Calculated properties

rhombohedral CuGaO2(01-12) on monoclinic Ga2O3(100) was studied in r2SCAN+rVV10, where its work of separation per unit area equals 1.69 J/m², its closest atomic contact across the interface equals 1.94 angstrom and its dipole potential step across the interface equals 0.370 eV.
cubic KCl(100) on cubic KHgF3(100) was studied in r2SCAN+rVV10, where its work of separation per unit area equals 0.891 J/m², its closest atomic contact across the interface equals 2.55 angstrom and its dipole potential step across the interface equals -0.0686 eV.
Within r2SCAN+rVV10, Fm-3m Pt(111) on P6/mmm NbB2(0001), fit 3 is found to have a work of separation per unit area of 5.75 J/m², a closest atomic contact across the interface of 2.52 angstrom and a contact potential difference Φ(Pt) − Φ(NbB2) of 1.15 eV.
Within r2SCAN+rVV10, bcc Na(110) on tetragonal FeNi(001), fit 4 is found to have a work of separation per unit area of 1.44 J/m², a closest atomic contact across the interface of 2.89 angstrom and a contact potential difference Φ(Na) − Φ(FeNi) of -1.89 eV.
Within r2SCAN+rVV10, Pm-3n V3Sn(100) on Fm-3m TiN(100) is found to have a work of separation per unit area of 2.61 J/m², a closest atomic contact across the interface of 1.96 angstrom and a contact potential difference Φ(V3Sn) − Φ(TiN) of 0.755 eV.
hexagonal Mg(10-10) on 4H SiC(10-10), fit 3 was studied in r2SCAN+rVV10 (remark: this method failed a lab check: work of separation), where its work of separation per unit area equals 2.50 J/m².
Within r2SCAN+rVV10, cubic ZrRu(111) on rhombohedral KErS2(0001) (remark: this method failed a lab check: work of separation) is found to have a work of separation per unit area of 0.360 J/m².
Within r2SCAN+rVV10, Pm-3m MgAg(110) on I4/m Hf5Te4(100) is found to have a work of separation per unit area of 0.749 J/m², a closest atomic contact across the interface of 2.74 angstrom and a contact potential difference Φ(MgAg) − Φ(Hf5Te4) of 0.665 eV.
Within r2SCAN+rVV10, rocksaline MgMoN2(0001) on paraelectric BaAl2O4(0001) is found to have a work of separation per unit area of 3.23 J/m², a closest atomic contact across the interface of 2.06 angstrom and a dipole potential step across the interface of 0.879 eV.
Within r2SCAN+rVV10, the Rh(111)–La2SiO5(100) (X1 oxyorthosilicate type) interface (remark: this method failed a lab check: a work of adhesion's change between two substrates) is found to have an interface separation energy of 1.18 J/m², an interfacial work of adhesion (bounded above by 2γ of the metal) of 1.18 J/m² and a wetting angle of 124 degrees.
orthorhombic HfSi(210) on cubic LuMg(100) was studied in r2SCAN+rVV10, where its work of separation per unit area equals 2.63 J/m², its closest atomic contact across the interface equals 2.66 angstrom and its contact potential difference Φ(HfSi) − Φ(LuMg) equals 0.967 eV.
tetragonal BiOF(001) on cubic BeS(110) was studied in r2SCAN+rVV10, where its work of separation per unit area equals 0.670 J/m², its closest atomic contact across the interface equals 1.58 angstrom and its dipole potential step across the interface equals -2.01 eV.
chalcopyrite MgGeAs2(100) on cubic GaAs(100), fit 2 was studied in r2SCAN+rVV10, where its work of separation per unit area equals 1.99 J/m², its closest atomic contact across the interface equals 2.41 angstrom and its dipole potential step across the interface equals -0.648 eV.
Within r2SCAN+rVV10, trigonal MgBr2(0001) on 4H-CdBr2(0001) [4H polytype] is found to have a work of separation per unit area of 0.196 J/m², a closest atomic contact across the interface of 3.94 angstrom and a dipole potential step across the interface of -0.0494 eV.
tetragonal Pd4Se(001) on tetragonal MoSi2(001) was studied in r2SCAN+rVV10, where its work of separation per unit area equals 4.56 J/m², its closest atomic contact across the interface equals 2.24 angstrom and its contact potential difference Φ(Pd4Se) − Φ(MoSi2) equals 0.149 eV.
Within r2SCAN+rVV10, the Mo(110)–WC-terminated W2C(110) (ζ-Fe2N type) interface is found to have an interface separation energy of 5.21 J/m², an interfacial work of adhesion (bounded above by 2γ of the metal) of 5.21 J/m², a wetting angle of 57.0 degrees and an interfacial distance of 1.55 angstrom.